Computed values

Sr7Au3 intermetallic (space group P63mc, hexagonal), r2SCAN structure by r²SCAN + SOC → ρ₀λ product along a (constant mean free path approximation) 45.8 ×10⁻¹⁶ Ω m², (ρ₀λ)_c, constant mean free path 41.3 ×10⁻¹⁶ Ω m², resistivity-mean free path product ρλ in the constant-λ approximation (from the orientationally averaged conductivity) 44.2 ×10⁻¹⁶ Ω m²
gas-phase ion-pair dissociation e⁻ + IrI3 → IrI2⁺ + I⁻ + e⁻ by B2GP-PLYP-D3(BJ)//ωB97X-D3(BJ) (remark: not checked against measurements; a ground state's spin is unsure) → thermodynamic threshold (T = 0 K) 7.67 eV
gas-phase dissociative ionization e⁻ + Ir(iPr-amd)(CO) → Ir(CO)⁺ + iPr-amd + 2 e⁻, iPr-amd: N,N'-diisopropylacetamidinato by r²SCAN-D4//ωB97X-D3(BJ) (remark: not checked against measurements) → thermodynamic threshold (T = 0 K) 12.37 eV
cubic MgO (100) slab model (rock salt, Fm-3m, 8 cation layers, no substrate), 2×2 cell, with 4 HF taken up on each face per 35 Å² cell by LDA on r²SCAN+rVV10 geometries (remark: not checked against measurements; it may have no barrier to the lower form; sensitive to the arrangement of H; only metastable) → absolute vacuum-level difference between the two surfaces 2.25 eV
scandium platinum silicide Sc5Pt9Si7 (space group P-6, hexagonal), r2SCAN structure by r²SCAN → specific Sharvin conductance, (0001) plane 0.148 ×10¹⁵ S/m², specific Sharvin conductance, (10-10) plane 0.0861 ×10¹⁵ S/m², specific Sharvin conductance, (11-20) plane 0.0864 ×10¹⁵ S/m², specific Sharvin conductance, (10-11) plane 0.140 ×10¹⁵ S/m²
α-cristobalite SiO2(101) surface with 4.9 single silanol groups per nm², Si atom (in a molecule with no bond to the surface; bonded to O and 3 C) of intact adsorbed SiMe3(OMe), coverage 0.61 per nm² by PBEsol ΔSCF on r²SCAN+rVV10 geometries (remark: not checked against measurements) → core-level Si 2p3/2 binding-energy shift (relative to Si bonded to O and 3 C in gaseous SiMe3(OMe)) 0.13 eV
*Ru(C2H5) → *Ru(C2H4) + *H over Ru(10-15) by harmonic transition-state theory on optB88-vdW//rev-vdW-DF2 (remark: the same calculation in rev-vdW-DF2 missed its lab check on barriers; the barrier may be too low, as DFT didn't follow the whole path) → base-10 logarithm of the forward reaction rate constant in s⁻¹ at 200 °C 12.0, base-10 logarithm of the forward reaction rate constant in s⁻¹ at 300 °C 12.3, base-10 logarithm of the forward reaction rate constant in s⁻¹ at 400 °C 12.5, log10 of the reverse rate constant in s⁻¹ at 300 °C, per site at unit coverages 7.9
Si-I, Au_Si–H_i pair, charge +1, spin 1/2, about C1 symmetry, nucleus: Si with 4 Si at 2.34 to 2.36 Å, 6.05 Å from the atom with the most spin by HSE06 (remark: the isotropic part lacks core polarization) → isotropic part of the ²⁹Si hyperfine tensor -15.7 MHz, b(²⁹Si) (A∥ = a + 2b) -4.81 MHz
amorphous In-Zn-O with In:Zn = 5:1, In atom (bonded to 6 O; 3.87 Å from the defect) at an O vacancy holding one H (charge +1; as H on metal; the missing O was bonded to 4 In; nearest metals In at 2.2 Å, In at 2.3 Å, In at 2.5 Å, In at 2.7 Å and Zn at 2.9 Å) by r²SCAN (remark: not checked against measurements; a learned potential made the glass; without the cell's charged background, about 0.2 eV higher per unit of positive charge; with the core hole its sign may differ) → initial-state In 1s binding energy relative to the average for indium in the defect-free film -0.06 eV, In 1s BE shift (initial state only, same atom, defective minus pristine) -0.17 eV
β-ZrF4(100) with one added ZrF4 unit, added Zr atom (originally bonded to 6 F) carrying 3 acac (the surface has 3 F fewer), 1.54 nm² cell by r²SCAN+rVV10 (remark: a state may be metastable; crowded by its periodic images) → atomic charge of Zr from Bader analysis 2.81 e, sum of the Bader charges of the ligands -1.78 e, outward shift of the Zr atom 0.43 Å, shortest Zr-surface bond distance, d_min 2.14 Å, number of surface bonds retained by the Zr atom 3
4H-SiC (space group P63mc), Sc on Si's site next to interstitial H, 4H polytype, charge 0, Cs symmetry, local vibrational mode: the 4th highest of 4, mostly of atoms other than the defect's H, in a phonon gap by r²SCAN (remark: its lab check passed, but had no case like this) → ν_harm 654 cm^-1
a-Si3N4 slab terminated by NH2 (4.3 nm⁻²) and NH (4.3 nm⁻²), tetrakis(dimethylamido)molybdenum adsorbed on a full inhibitor layer of acetic acid (bound by AcOH + NH2* → C2H3O2* + NH3; 4.3 per nm²), less one molecule per cell,, 1.16 nm² cell by transition-state theory on rev-vdW-DF2//r²SCAN+rVV10 (remark: not checked against measurements; one patch of a glass that a learned potential made; the slab has a lower form; with estimated vibrations) → log10 of the rate constant for non-dissociative desorption in s⁻¹ at 150 °C 11.9
Rh_4 on TiN(111):NH, with NH in all sites of the next N layer, unreacted with the surface by PBEsol (remark: the same calculation in r2SCAN+rVV10 missed its lab check; rests on an intact structure that is metastable against reacting with the surface; an idealized termination; the flat form isn't level) → energy of the heaped or upright form less the flat-lying form -0.79 eV
amorphous In-Zn oxide (In:Zn = 1:3), O atom (bonded to 4 Zn; 3.64 Å from the defect) at interstitial H (charge -1; as a hydroxyl; nearest metals Zn at 2.2 Å, Zn at 2.4 Å, Zn at 2.4 Å, In at 2.6 Å and Zn at 2.7 Å) by r²SCAN (remark: not checked against measurements; a learned potential made the glass; it may ionize in a larger cell; metals trap two of the electrons, and in HSE06 such forms are almost never as stable as charge +1; includes a lasting rearrangement of the glass; without the cell's charged background, about 0.2 eV higher per unit of positive charge; with the core hole its sign may differ) → initial-state O 1s binding energy relative to the average for oxygen in the defect-free film 0.20 eV, O 1s BE shift (initial state only, same atom, defective minus pristine) -0.20 eV
ZrTi2Ga4 (space group I4/mmm), r2SCAN structure by LAK + Boltzmann transport with a constant relaxation time (remark: the same calculation in r2SCAN missed its lab check on Hall coefficients for a constant mean free path; so anisotropic that a polycrystal's value can lie far from the mean) → low-field Hall coefficient R_0 for H ∥ a at T = 295 K 3.07 ×10⁻¹⁰ m³/C, ordinary part of the weak-field Hall coefficient at 295 K for H//c (R_H < 0 if electron-like) 3.97 ×10⁻¹⁰ m³/C, direction-averaged ordinary low-field Hall coefficient R_H at 295 K (negative for electrons) 3.37 ×10⁻¹⁰ m³/C
amorphous InGaZnO4 of low density (5.24 g/cm³), Zn atom (bonded to 5 O; 3.61 Å from the defect) at interstitial H (charge -1; as H on metal; nearest metals In at 1.8 Å, In at 2.9 Å, Zn at 3.3 Å, In at 3.4 Å and Zn at 3.5 Å) by HSE06 on r²SCAN geometries (remark: such values missed their lab check; a learned potential made the glass; usually not the lowest form at this charge) → nuclear quadrupole coupling constant C_Q of ⁶⁷Zn 24.5 MHz
RuAl intermetallic (space group Pm-3m, cubic), in compression along [100], other stresses relaxed by r²SCAN → stored elastic energy at 12% strain in compression 212.7 meV/atom, stored elastic energy at 14% strain in compression 310.3 meV/atom, stored elastic energy at 16% strain in compression 431.7 meV/atom
La_i in amorphous Al2SiO5, mean over cells' lowest sites by PBEsol on r²SCAN geometries (remark: not checked against measurements; a learned potential made the glass; charge or spin leaves the guest in some cells) → transition level ε(+/0) measured from the VBM 3.18 eV
m-ZrO2(-111) hydroxylated with 4.5 bridging OH nm⁻², reaction HfCp2Cl2 → Hf(C5H5)2Cl* + Cl* (HfCp2Cl2 = dichlorobis(cyclopentadienyl)hafnium), 1.33 nm² cell, gas at 10 Pa by transition-state theory on ωB97M-V//r²SCAN+rVV10 (remark: r2SCAN+rVV10 missed its lab check on sticking probabilities; includes a rearrangement of the surface; the product can fall back, so it assumes a further step that takes 1 s) → log10 of the net rate per site in s⁻¹ at 150 °C, ignoring competing reactions 3.5, log10 of the net rate per site in s⁻¹ at 250 °C, ignoring competing reactions 2.8, log10 of the net rate per site in s⁻¹ at 350 °C, ignoring competing reactions 1.5, log10 of the net rate per site in s⁻¹ at 450 °C, ignoring competing reactions -0.7
C-type Y2O3, point defect Se_O by HSE06 (remark: this charge state isn't settled) → nearest-neighbor Se-O distance (charge state +6) 1.69 Å, Se off-site displacement, q = +6 2.40 Å, nearest-neighbor Se-O distance (charge state +4) 1.77 Å, Se off-site displacement, q = +4 2.05 Å, nearest-neighbor Se-O distance (charge state +2) 1.84 Å, Se off-site displacement, q = +2 1.34 Å
tungsten carbide WC (space group P-6m2, hexagonal), WC-type structure, in tension along [10-10], other stresses relaxed by r²SCAN → transverse strain perpendicular to the loading direction and to [-12-10] at 15% tensile strain -1.7 %, transverse strain perpendicular to the loading direction and to [-12-10] at 17.5% tensile strain -1.9 %, transverse strain perpendicular to the loading direction and to [-12-10] at 20% tensile strain -2.0 %, transverse strain perpendicular to the loading direction and to [-12-10] at 22.5% tensile strain -2.0 %, transverse strain perpendicular to the loading direction and to [-12-10] at 25% tensile strain -2.1 %, transverse strain perpendicular to the loading direction and to [-12-10] at 27.5% tensile strain -2.0 %
hydroxylated α-Al2O3(0001) with 15.3 bridging OH/nm², reaction O-H* + (O)2AlEt* → (O)3Al* + C2H6 (later ligand exchange; following O-H* + AlEt3 → O-AlEt2* + C2H6 and then O-H* + O-AlEt2* → (O)2AlEt* + C2H6; the grafted Al is bonded to one Al, two O and one OH of the surface), 1.37 nm² cell by transition-state theory on HSE06-D3(BJ)//r²SCAN+rVV10 (remark: r2SCAN+rVV10 missed its lab check on barriers) → lg(k/s⁻¹) at 100 °C -13.2, lg(k/s⁻¹) at 200 °C -7.9, lg(k/s⁻¹) at 300 °C -4.4, lg(k/s⁻¹) at 400 °C -1.9
clean Cu(111), Cl atom (in ClH2Si; bonded to Si) of reacted SiH3Cl (split into ClH2Si (on Cu) and H (on Cu)), coverage 1.14 per nm² by RPBE ΔSCF on r²SCAN+rVV10 geometries (remark: its lab check passed, but had no case like this; other products may be lower) → Cl 2p3/2 XPS peak position on a Fermi-referenced binding-energy scale calibrated with one measured line 198.90 eV
gas-phase reaction TiCp2Me2 + NH3 → TiCpMe2(NH2) + CpH by PBE0-D3(BJ) (remark: not checked against measurements) → molar enthalpy of reaction, Δ_rH_m, at 298 K 69.9 kJ mol⁻¹, ΔS_rxn at 298 K and 1 bar 58 J/(mol K)
β-Ga2O3 (space group C2/m), C on O's site next to Ca on Ga's site, charge 0, at a 6-fold site of Ga and a 3-fold site of O, C1 symmetry by HSE06 at r²SCAN's lattice → bond length r(C–O) in the defect centre 1.413 Å
F-terminated m-HfO2(-111) (18.3 F nm⁻²), C atom (in C2H6In; bonded to 3 H and In; one of 2 alike) of reacted InMe3 (split into C2H6In (on F) and CH3 (on Hf)), coverage 0.76 per nm² by r²SCAN on r²SCAN+rVV10 geometries (remark: the surface is metastable, as it has a lower form; other products may be lower) → C Bader charge (ground state) -0.39 e, net Bader charge of the core-ionized carbon atom, core-hole charge included -1.20 e, increase in the adsorbate's Bader electron population with the core hole (an overestimate of the charge transfer) 0.11
the gas-phase dissociative ionization e⁻ + C2F5COF → CF3CF2CO + F⁺ + 2 e⁻, parent molecule: pentafluoropropionyl fluoride by PBE0-D3(BJ)//ωB97X-D3(BJ) → thermodynamic threshold (T = 0 K) 22.42 eV
zinc-blende InP (space group F-43m, cubic), point defect Ge_P, charge -1, no free-carrier scattering, 1e20 defects/cm³ by HSE06 (partly with r²SCAN force constants) + T-matrix and Boltzmann transport (remark: the same calculation in r2SCAN missed its lab check on dopants that give free carriers; the defect's scattering is probably a little low) → 300 K lattice thermal conductivity with phonon MFPs boundary-limited to 20 nm 4.38 W/mK, 300 K lattice thermal conductivity with phonon MFPs boundary-limited to 100 nm 10.9 W/mK, 300 K lattice thermal conductivity with phonon MFPs boundary-limited to 1000 nm 24.9 W/mK
gaseous Ge(OMe)3, name: trimethoxogermanium by ωB97M-V without VV10//ωB97X-D3(BJ) → total dipole moment 0.72 D
a 6-atom Mn cluster on monolayer MoS2, unreacted with the surface by r²SCAN+rVV10 (remark: this method missed its lab check) → energy of the heaped or upright form less the flat-lying form -0.16 eV
bilayer SnSe2 in antiparallel alignment as it slides from the AbC AcB to the AbC BaC configuration, under a vertical pressure of 1 GPa, sites lettered from the bottom, anions in capitals by LDA (remark: not checked against measurements) → energy per unit length of a shear soliton (FK model) 1.078 eV/nm, tensile-type domain boundary energy (Frenkel-Kontorova) 1.761 eV/nm, FK-model width of a tensile domain boundary 3.72 nm
Ta2O5 (amorphous), reaction Ta-O + NH3 → Ta-NH2 + H-O of one molecule with one Ta-O bond, at one 1.92 Å bond picked for a low product, with the attacked Ta bonded to 5 O, and the leaving O to 2 Ta at an angle of 153° to the bond by PBE0-D3(BJ) on r²SCAN+rVV10 geometries (remark: not checked against measurements; a learned potential made the glass; the search is unsure in glasses with a metal) → pre-reactive complex energy relative to the separated reactants (free molecule and empty glass) -0.80 eV